First-principles data

Q: What does r2SCAN+rVV10 give for sodium lithium thallium iodide (NaLiTl2I4) (P2/m)?
A: The out-of-plane hole effective mass (⊥ ab) is 0.31 m_0, the hole mass along the b-axis is 0.92 m_0 and the hole effective mass along the a axis is 0.93 m_0.

Q: What does r2SCAN+U give for strontium cobalt tantalum oxide (Sr3CoTa2O9) (P-3m1)?
A: The hole effective mass in the ab plane is 4.7 m_0 and the hole eff. mass (c direction) is 44 m_0.

Task: estimate the DFT (r2SCAN) result for Br1 F3 Th1 (Pnma).
Answer: hole effective mass along the a axis 1.0 m_0 and hole mass along the b-axis 3.1 m_0

Task: estimate the r2SCAN+U+rVV10 result for Br1 Cl2 In1 Mn1 (P21/m).
Answer: hole mass along the b-axis 3.1 m_0, hole effective mass mh* at 6° from [001] 4.3 m_0 and valence-band hole effective mass at an angle of 6° to the reciprocal axis a* 10 m_0

Q: What does r2SCAN+U+rVV10 give for cesium chromium plutonium chloride (CsCrPuCl6) (C2)?
A: The hole effective mass along the a axis is 6.0 m_0.

Task: estimate the DFT (r2SCAN) result for Cu3 S1 Te3 V1 (R3m).
Answer: hole effective mass in the ab plane 0.37 m_0 and hole eff. mass (c direction) 0.74 m_0

Task: estimate the DFT (r2SCAN) result for Ag6 Cl2 S1 Se1 (P1).
Answer: effective hole mass at 24 degrees from the direction perpendicular to the a–c plane 1.0 m_0, hole mass mh at 11 degrees from [101] 2.0 m_0 and hole mass mh at 20 degrees from [11−1] 2.7 m_0

Task: estimate the r2SCAN+rVV10 result for barium magnesium zirconium selenide (Ba2MgZrSe5) (Cmc21).
Answer: hole mass along the b-axis 0.81 m_0, hole eff. mass (c direction) 1.5 m_0 and hole effective mass along the a axis 2.1 m_0

Task: estimate the r2SCAN+rVV10 result for dysprosium thulium sulfide (Dy3TmS6) (R-3).
Answer: hole effective mass in the ab plane 1.0 m_0 and hole eff. mass (c direction) 1.8 m_0

Q: What does r2SCAN+rVV10 give for C3H7N11O2 (Cc)?
A: The mh* (4° from a) is 4.7 m_0, the hole mass along the b-axis is 5.3 m_0 and the effective mass of holes at 4° to the ab-plane normal is 33 m_0.

Q: What does DFT (r2SCAN) give for Ti2Ni2AlBi intermetallic (I-42d)?
A: The hole effective mass in the ab plane is 2.0 m_0 and the hole eff. mass (c direction) is 1.8 m_0.

Q: What does r2SCAN+rVV10 give for cesium palladium uranium sulfide (CsPdUS3) (Cmcm)?
A: The hole effective mass along the a axis is 1.0 m_0, the hole eff. mass (c direction) is 3.5 m_0 and the hole mass along the b-axis is 10 m_0.